HSE06 gives an N vacancy near the interface of SiO2 on Si3N4 (0.7 Å into the amorphous Si3N4 from interface 1, at a site bonded to 3 Si) (remark: one site in one model; shallow levels aren't counted; the defect moves or rebonds away from this site) a stable charge with the Fermi level at the VBM of amorphous Si3N4 of 1 e and a stable charge with the Fermi level at the CBM of amorphous Si3N4 of -1 e.